First-principles data

CaSr2Br6 [P21/c, monoclinic]; HSE06; calculated E_g^dir 5.73 eV
YBi2O4I [P4/mmm]; r2SCAN+rVV10; net spin moment 0.00 μB/atom
EuO2H2 [Pnma, orthorhombic]; PBE; theoretical density 5.18 g/cm³; energy relative to the most stable decomposition products -10 meV per atom; cohesive energy (E_coh) 4.32 eV per atom; N(E_F) 0.34 per eV per atom
Ta3Cs2I6Cl3 [C2/m, monoclinic]; rev-vdW-DF2; formation energy from the elements -1.08 eV per atom
vanadium pentoxide [Pnma, orthorhombic]; r2SCAN+rVV10; theoretical density 3.49 g/cm³; energy relative to the most stable decomposition products 20 meV per atom; cohesive energy (E_coh) 5.93 eV per atom; vs observed: V2O5 (Pmmn): cohesive energy = 5.56 eV per atom; V2O5 (orthorhombic, Pmmn): density = 3.35 g/cm³
Ac2C2Te [C2/m, monoclinic]; r2SCAN; net spin moment 0.00 μB/atom
Zn2BeLi3As3 [Imm2, orthorhombic]; r2SCAN; mean atomic volume 16.2 Å³ per atom
MoCa2SrO6 [P-1, triclinic]; HSE06; calculated E_g^dir 3.92 eV
BeCe3Si5 [P-62m, hexagonal]; PBE; mean atomic volume 19.3 Å³ per atom
RuCrBr6 [P-62m, hexagonal]; r2SCAN+U+rVV10; net spin moment 0.00 μB/atom
PtPbSe [Pca21, orthorhombic]; HSE06; calculated band-gap energy 0.00 eV
thallium(I) iodate [R3m, rhombohedral]; PBE; theoretical density 6.27 g/cm³; energy relative to the most stable decomposition products -26 meV per atom; cohesive energy (E_coh) 3.06 eV per atom; vs observed: density = 6.8 g/cm³ (trigonal)